Computed values

V3N2 (R-3c) was studied in r2SCAN, where its Vzz(V) equals 2.86 ×10²¹ V/m², its asymmetry parameter η of the V EFG tensor equals 0.90, its magnitude of CQ(V) equals 3.60 MHz, its highest pure quadrupole resonance frequency of vanadium equals 0.704 MHz and its Vzz(N) equals -0.02 ×10²¹ V/m².

Within r2SCAN, Y10NiZn3 (#194) is found to have a Vzz(Ni) of 10.2 ×10²¹ V/m², an asymmetry parameter η of the Ni EFG tensor of 0.00, a magnitude of CQ(Ni) of 39.9 MHz, a highest pure quadrupole resonance frequency of nickel of 19.9 MHz, a Vzz(Zn) of 3.35 ×10²¹ V/m² and an asymmetry parameter η of the Zn EFG tensor of 0.29.

ScFeRh2 (#123) was studied in r2SCAN, where its Vzz(Rh) equals -7.71 ×10²¹ V/m² and its asymmetry parameter η of the Rh EFG tensor equals 0.08.

Within r2SCAN, Ta4Mn5Al (#123) is found to have a Vzz(Al) of -0.76 ×10²¹ V/m², an asymmetry parameter η of the Al EFG tensor of 0.00, a magnitude of CQ(Al) of 2.69 MHz and a highest pure quadrupole resonance frequency of aluminum of 0.807 MHz.

Cs2VIBr5 (#107) was studied in r2SCAN+U+rVV10, where its Vzz(Cs) equals -2.41 ×10²¹ V/m², its asymmetry parameter η of the Cs EFG tensor equals 0.25, its magnitude of CQ(Cs) equals 0.200 MHz, its highest pure quadrupole resonance frequency of cesium equals 0.042 MHz, its Vzz(V) equals 8.50 ×10²¹ V/m² and its asymmetry parameter η of the V EFG tensor equals 0.07.

La12ZnSi5 (Immm) was studied in r2SCAN, where its Vzz(Zn) equals -0.52 ×10²¹ V/m², its asymmetry parameter η of the Zn EFG tensor equals 0.44, its magnitude of CQ(Zn) equals 1.53 MHz and its highest pure quadrupole resonance frequency of zinc equals 0.444 MHz.

Within r2SCAN, orthorhombic TmBCO is found to have a Vzz(Ba) of 11.0 ×10²¹ V/m², an asymmetry parameter η of the Ba EFG tensor of 0.88, a magnitude of CQ(Ba) of 62.9 MHz and a highest pure quadrupole resonance frequency of barium of 35.3 MHz.

SrIn2SnCl6 (#146) was studied in r2SCAN+rVV10, where its Vzz(Sr) equals 2.63 ×10²¹ V/m², its asymmetry parameter η of the Sr EFG tensor equals 0.00, its magnitude of CQ(Sr) equals 19.4 MHz, its highest pure quadrupole resonance frequency of strontium equals 3.23 MHz, its Vzz(Sn) equals -4.05 ×10²¹ V/m² and its asymmetry parameter η of the Sn EFG tensor equals 0.00.

LaCo2Ru (R-3m) was studied in r2SCAN, where its Vzz(La) equals -15.1 ×10²¹ V/m², its asymmetry parameter η of the La EFG tensor equals 0.00, its magnitude of CQ(La) equals 75.3 MHz, its highest pure quadrupole resonance frequency of lanthanum equals 16.1 MHz, its Vzz(Co) equals 7.32 ×10²¹ V/m² and its asymmetry parameter η of the Co EFG tensor equals 0.00.

Na2Pb3PuSe6 (#12) was studied in r2SCAN+rVV10, where its Vzz(Na) equals -0.191 ×10²¹ V/m², its asymmetry parameter η of the Na EFG tensor equals 0.62, its magnitude of CQ(Na) equals 0.479 MHz and its highest pure quadrupole resonance frequency of sodium equals 0.255 MHz.

Within r2SCAN+rVV10, CsYSnI6 (#149) is found to have a Vzz(Sn) of -0.78 ×10²¹ V/m², an asymmetry parameter η of the Sn EFG tensor of 0.00, a Vzz(I) of -17.3 ×10²¹ V/m², an asymmetry parameter η of the I EFG tensor of 0.59, a magnitude of CQ(I) of 287 MHz and a highest pure quadrupole resonance frequency of iodine of 81.2 MHz.

Within r2SCAN+rVV10, EuYbInS4 (#62) is found to have a Vzz(Eu) of 1.96 ×10²¹ V/m², an asymmetry parameter η of the Eu EFG tensor of 0.54, a magnitude of CQ(Eu) of 42.8 MHz, a highest pure quadrupole resonance frequency of europium of 12.2 MHz, a Vzz(In) of -5.66 ×10²¹ V/m² and an asymmetry parameter η of the In EFG tensor of 0.45.

Within r2SCAN, Sc3RhIr2Sn3 (#189) is found to have a Vzz(Sc) of 2.61 ×10²¹ V/m², an asymmetry parameter η of the Sc EFG tensor of 0.44, a magnitude of CQ(Sc) of 13.9 MHz, a highest pure quadrupole resonance frequency of scandium of 2.92 MHz, a Vzz(Rh) of 8.92 ×10²¹ V/m² and an asymmetry parameter η of the Rh EFG tensor of 0.00.

MgSn(SO4)2 (C2/m) was studied in r2SCAN, where its Vzz(Mg) equals -0.99 ×10²¹ V/m², its asymmetry parameter η of the Mg EFG tensor equals 0.05, its magnitude of CQ(Mg) equals 4.75 MHz, its highest pure quadrupole resonance frequency of magnesium equals 1.42 MHz, its Vzz(Sn) equals -6.72 ×10²¹ V/m² and its asymmetry parameter η of the Sn EFG tensor equals 0.12.

Within r2SCAN, Zr6N (P-31m) is found to have a Vzz(Zr) of -8.42 ×10²¹ V/m², an asymmetry parameter η of the Zr EFG tensor of 0.56, a magnitude of CQ(Zr) of 35.8 MHz, a highest pure quadrupole resonance frequency of zirconium of 10.2 MHz, a Vzz(N) of -0.35 ×10²¹ V/m² and an asymmetry parameter η of the N EFG tensor of 0.00.

Within r2SCAN, BaLaAg10 (#47) is found to have a Vzz(Ba) of 10.1 ×10²¹ V/m², an asymmetry parameter η of the Ba EFG tensor of 0.13, a magnitude of CQ(Ba) of 57.8 MHz, a highest pure quadrupole resonance frequency of barium of 29.0 MHz, a Vzz(La) of 8.57 ×10²¹ V/m² and an asymmetry parameter η of the La EFG tensor of 0.23.

ordered Au3In0.5Al1.5 (#11) was studied in r2SCAN, where its Vzz(In) equals 7.30 ×10²¹ V/m², its asymmetry parameter η of the In EFG tensor equals 0.80, its magnitude of CQ(In) equals 136 MHz and its highest pure quadrupole resonance frequency of indium equals 21.5 MHz.

Cu2PtO5 (#15) was studied in r2SCAN+U, where its Vzz(Cu) equals 16.0 ×10²¹ V/m², its asymmetry parameter η of the Cu EFG tensor equals 0.98, its magnitude of CQ(Cu) equals 85.2 MHz and its highest pure quadrupole resonance frequency of copper equals 49.0 MHz.

Within r2SCAN+rVV10, SrPbCdCl6 (#102) is found to have a Vzz(Cd) of -1.87 ×10²¹ V/m² and an asymmetry parameter η of the Cd EFG tensor of 0.08.

Within r2SCAN+rVV10, NaLiCaCl4 (#74) is found to have a Vzz(Na) of 0.30 ×10²¹ V/m², an asymmetry parameter η of the Na EFG tensor of 0.91, a magnitude of CQ(Na) of 0.760 MHz, a highest pure quadrupole resonance frequency of sodium of 0.429 MHz, a Vzz(Li) of -0.045 ×10²¹ V/m² and an asymmetry parameter η of the Li EFG tensor of 0.74.

Within r2SCAN+U+rVV10, NiTeF2 (R-3m) is found to have a Vzz(Ni) of 0.18 ×10²¹ V/m², an asymmetry parameter η of the Ni EFG tensor of 0.00, a magnitude of CQ(Ni) of 0.721 MHz, a highest pure quadrupole resonance frequency of nickel of 0.361 MHz, a Vzz(Te) of -74.6 ×10²¹ V/m² and an asymmetry parameter η of the Te EFG tensor of 0.00.

Within r2SCAN, SrAlSi5O2N7 (#1) is found to have a Vzz(Sr) of -4.14 ×10²¹ V/m², an asymmetry parameter η of the Sr EFG tensor of 0.67, a magnitude of CQ(Sr) of 30.6 MHz, a highest pure quadrupole resonance frequency of strontium of 4.91 MHz, a Vzz(Al) of 0.74 ×10²¹ V/m² and an asymmetry parameter η of the Al EFG tensor of 0.41.

Within r2SCAN+rVV10, La4CoN (#12) is found to have a Vzz(Co) of 8.25 ×10²¹ V/m², an asymmetry parameter η of the Co EFG tensor of 0.28, a magnitude of CQ(Co) of 83.7 MHz, a highest pure quadrupole resonance frequency of cobalt of 17.8 MHz, a Vzz(N) of -2.89 ×10²¹ V/m² and an asymmetry parameter η of the N EFG tensor of 0.10.

Within r2SCAN, RbAlAs2O7 (P-1) is found to have a Vzz(Al) of 0.71 ×10²¹ V/m², an asymmetry parameter η of the Al EFG tensor of 0.28, a magnitude of CQ(Al) of 2.50 MHz and a highest pure quadrupole resonance frequency of aluminum of 0.739 MHz.

Within r2SCAN, Rh2TiAl (#139) is found to have a Vzz(Rh) of 1.21 ×10²¹ V/m², an asymmetry parameter η of the Rh EFG tensor of 0.00, a Vzz(Ti) of -0.13 ×10²¹ V/m², an asymmetry parameter η of the Ti EFG tensor of 0.00, a magnitude of CQ(Ti) of 0.752 MHz and a highest pure quadrupole resonance frequency of titanium of 0.161 MHz.

YCoGe2 (#63) was studied in r2SCAN, where its Vzz(Y) equals 2.78 ×10²¹ V/m², its asymmetry parameter η of the Y EFG tensor equals 0.32, its Vzz(Co) equals 0.46 ×10²¹ V/m², its asymmetry parameter η of the Co EFG tensor equals 0.13, its magnitude of CQ(Co) equals 4.71 MHz and its highest pure quadrupole resonance frequency of cobalt equals 1.01 MHz.

MnO(SeO4) (#15) was studied in r2SCAN+U, where its Vzz(Mn) equals -16.3 ×10²¹ V/m², its asymmetry parameter η of the Mn EFG tensor equals 0.07, its magnitude of CQ(Mn) equals 130 MHz, its highest pure quadrupole resonance frequency of manganese equals 39.0 MHz, its Vzz(Se) equals 2.13 ×10²¹ V/m² and its asymmetry parameter η of the Se EFG tensor equals 0.70.

Sr2Au3Ga4Si (#115) was studied in r2SCAN, where its Vzz(Sr) equals 2.68 ×10²¹ V/m², its asymmetry parameter η of the Sr EFG tensor equals 0.66, its magnitude of CQ(Sr) equals 19.8 MHz, its highest pure quadrupole resonance frequency of strontium equals 3.18 MHz, its Vzz(Si) equals -4.16 ×10²¹ V/m² and its asymmetry parameter η of the Si EFG tensor equals 0.00.

ZrRhGa5 (#123) was studied in r2SCAN, where its Vzz(Zr) equals -3.97 ×10²¹ V/m², its asymmetry parameter η of the Zr EFG tensor equals 0.00, its magnitude of CQ(Zr) equals 16.9 MHz, its highest pure quadrupole resonance frequency of zirconium equals 5.07 MHz, its Vzz(Rh) equals 0.39 ×10²¹ V/m² and its asymmetry parameter η of the Rh EFG tensor equals 0.00.

Au2SbTe (R3m) was studied in r2SCAN, where its Vzz(Sb) equals 4.28 ×10²¹ V/m², its asymmetry parameter η of the Sb EFG tensor equals 0.00, its magnitude of CQ(Sb) equals 56.3 MHz, its highest pure quadrupole resonance frequency of antimony equals 16.9 MHz, its Vzz(Te) equals 11.8 ×10²¹ V/m² and its asymmetry parameter η of the Te EFG tensor equals 0.00.

Within r2SCAN, HfPd6Zn5 (#65) is found to have a Vzz(Hf) of -10.0 ×10²¹ V/m², an asymmetry parameter η of the Hf EFG tensor of 0.64, a magnitude of CQ(Hf) of 818 MHz and a highest pure quadrupole resonance frequency of hafnium of 168 MHz.

Within r2SCAN, Mn4Co3 (#148) is found to have a Vzz(Co) of 2.38 ×10²¹ V/m², an asymmetry parameter η of the Co EFG tensor of 0.52, a magnitude of CQ(Co) of 24.2 MHz and a highest pure quadrupole resonance frequency of cobalt of 5.03 MHz.